DFT results

[HSE06] Hg2InTaO6 in No. 14: total magnetic moment per atom = 0.00 μB per atom